Within scalar-relativistic r²SCAN, an isolated neutral Si–Cl atom pair (lowest-lying state found, taken as positive with the positive pole at Cl) is found to have a permanent dipole moment (PDM) at R = 1.5 Å of 2.38 D, a permanent dipole moment (PDM) at R = 1.6 Å of 1.95 D and a permanent dipole moment (PDM) at R = 1.8 Å of 0.92 D.
An O atom (neighbours Ga at 1.82 Å (which has 3 O), Ga at 1.86 Å (4 O), Zn at 1.90 Å (4 O); 3.04 Å from the defect) at an O vacancy (charge +1; the missing O was bonded to 2 Ga and 1 Zn; nearest metals Ga at 1.9 Å, Ga at 1.9 Å, Zn at 2.8 Å, Ga at 3.2 Å and Ga at 3.3 Å) in amorphous In-Ga-Zn oxide (In:Ga:Zn = 1:3:2) was studied in HSE06 on r²SCAN geometries (remark: a learned potential made the glass; this form is never the stable one in HSE06), where its s-channel spin population in the atom's projector augmented-wave sphere equals 0.004 electrons and its spin-up minus spin-down p occupancy of the atom's PAW sphere equals 0.056 electrons.